Calculated properties

| crystal | space group | case | theory | remark | result | lab value |
|---|---|---|---|---|---|---|
| TiTeO$_{5}$ | P2$_{1}$/c | - | DD-r²SCANH with spin-orbit coupling | - | theoretical bandgap energy 4.26 eV | - |
| CuO$_{2}$ | Pbca | - | r²SCAN+U+rVV10 | - | elastic shear modulus 58 GPa; Young's modulus of elasticity 152 GPa | - |
| Ti2SnO5 | Pbam | - | HSE06 hybrid DFT | - | theoretical E$_{g}$ (direct) 2.22 eV | - |
| CsHf$_{2}$PTe$_{2}$ | P$\bar{3}$m1 | - | r²SCAN+rVV10 | - | density ρ 7.91 g cm⁻³; cohesion energy 4.99 eV/atom; DOS at the Fermi level 0.24 per eV per atom | - |
| BiMgSbO$_{6}$ | P4$_{2}$nm | (110) slab | r2SCAN meta-GGA | - | surface energy per unit area 1.17 J/m2 | - |
| HfTiO$_{4}$ | Pca2$_{1}$ | - | r2SCAN meta-GGA | - | elastic shear modulus 75 GPa; Young's modulus of elasticity 195 GPa | - |
| Zr$_{2}$W$_{3}$Re | R$\bar{3}$m | (02$\bar{2}$1) slab | r2SCAN meta-GGA | - | E$_{vac}$ − E$_{F}$ 4.11 eV | - |
| Lu6PtGe2Si8 | Pmm2 | compare: mixture | LDA against the same mixture relaxed again | - | E(compound) − E(competing-phase mixture) in DFT-LDA 20 meV atom⁻¹ | - |
| Cu$_{4}$SiS$_{4}$ | Pnma | - | r2SCAN meta-GGA | - | theoretical bandgap energy 1.27 eV | - |
| PdAuRe$_{2}$N$_{4}$ | Pm | - | r2SCAN meta-GGA | - | volume 11.6 A^3/atom | - |
| MnVW$_{4}$Se$_{12}$ | Amm2 | - | r²SCAN+rVV10 | - | density ρ 8.13 g cm⁻³; energy relative to competing phases 104 meV atom⁻¹; cohesion energy 4.70 eV/atom; DOS at the Fermi level 0.26 per eV per atom | - |
| GeRuO$_{4}$ | Cmmm | - | r2SCAN meta-GGA | - | density ρ 6.57 g cm⁻³; energy relative to competing phases 61 meV atom⁻¹; cohesion energy 5.03 eV/atom | - |
| Hg$_{3}$CdTe$_{4}$ | P$\bar{4}$3m | - | derived from HSE06, and from the study of doping limits (r²SCAN+rVV10, against HSE06's band edges) | - | energy span from the hole-doping limit to the electron-doping limit 1.15 eV | - |
| K$_{4}$AlSe$_{3}$ | C2/m | - | r²SCAN+rVV10 | - | density ρ 2.73 g cm⁻³; energy relative to competing phases 78 meV atom⁻¹; cohesion energy 3.18 eV/atom | - |
| Sc$_{2}$(CO$_{3}$)$_{3}$ | R$\bar{3}$c | - | HSE06 hybrid DFT | - | volume 13.6 A^3/atom | - |
| BiFe(BO$_{3}$)$_{2}$ | R$\bar{3}$ | - | r²SCAN+U | - | magnetic moment 0.00 μ_B/atom | - |
| Al$_{5}$Si$_{4}$C$_{4}$N$_{5}$ | Cmc2$_{1}$ | (010) slab | band alignment (HSE06, as a correction to r²SCAN+rVV10) | from the mean of two faces 1.6 eV apart; about 0.7 eV less on a face of like energy | lower of the electron and hole barriers from rutile TiO$_{2}$ at the HSE06 level -2.84 eV; HSE06 valence band offset E$_{v}$(rutile TiO$_{2}$) − E$_{v}$(material) -2.84 eV | - |
| GaGe$_{11}$F$_{24}$ | P1 | - | r²SCAN+D4 | - | volume 15.9 A^3/atom | - |
| Co2SiO4 | Fd-3m | - | r²SCAN+U | the magnetic order is undecided | maximum local moment m$_{max}$ 2.62 Bohr magnetons; volume magnetization μ$_{0M}$ 1.03 T; energy by which FM order is favored over the best competing order 0.0 meV per magnetic atom | Co2SiO4 (olivine, Pnma): ordered moment = 3.37 μB (single crystal, for Co, 2.5 K, Co2 site (x,1/4,z), total moment, single-crystal neutron diffraction) |
| MnV$_{2}$F$_{12}$ | P2$_{1}$ | - | r²SCAN+U+rVV10 | - | elastic shear modulus 13 GPa; Young's modulus of elasticity 32 GPa | - |
| CaAl$_{2}$Si$_{2}$As$_{2}$ | R$\bar{3}$m | - | HSE06+D3 | - | theoretical E$_{g}$ (direct) 2.12 eV; theoretical fundamental gap including spin–orbit effects 0.62 eV; density ρ 3.33 g cm⁻³; energy relative to competing phases 17 meV atom⁻¹ | - |
| NiGe$_{2}$ | Cmce | (110) slab, nonmagnetic calculation | r2SCAN meta-GGA | - | surface energy per unit area 0.83 J/m2 | - |
| Li$_{2}$PbCd$_{21}$Se$_{24}$ | R3 | - | HSE06 hybrid DFT | - | theoretical bandgap energy 0.82 eV | - |
| alpha-VO(SO4) | P4/n | (001) surface | r²SCAN+U+rVV10 | - | surface energy per unit area 0.31 J/m2 | - |
| Ta5W2C5 | I4/mmm | - | r2SCAN meta-GGA | - | bulk modulus 324 GPa | - |
| WSeS | R3m | - | vdW-DF3-opt2 | - | E$_{f}$ -0.72 eV/atom | - |
| Cs$_{3}$BiO$_{3}$ | P2$_{1}$3 | - | r2SCAN meta-GGA | - | E$_{f}$ -1.48 eV/atom | - |
| YCu$_{31}$O$_{48}$ | R3 | - | r²SCAN+U | - | elastic shear modulus 80 GPa; Young's modulus of elasticity 208 GPa | - |
| SrY$_{2}$Si$_{3}$O$_{10}$ | P$\bar{1}$ | - | r2SCAN meta-GGA | - | density ρ 4.11 g cm⁻³; energy relative to competing phases -5 meV atom⁻¹; cohesion energy 6.72 eV/atom | - |
| Cu$_{6}$GeSi$_{2}$S$_{9}$ | P1 | - | the study of doping limits (r²SCAN, against HSE06's band edges) | - | lowest Fermi level attainable by p-type doping, referenced to the VBM -0.41 eV; n-type pinning energy below the CBM 0.66 eV | - |
| TeSO$_{5}$ | P$\bar{1}$ | - | r²SCAN+rVV10 | - | magnetic moment 0.00 μ_B/atom | - |
| Tl2CuVSe4 | C2 | - | r²SCAN+rVV10 | - | E$_{f}$ -0.60 eV/atom | - |